Computed values

Calculations on EuGa2Se4 (Fddd, no. 70) (geometry from r2SCAN plus rVV10 nonlocal correlation) with r²SCANh yield a calculated direct gap E_g^dir of 1.36 eV.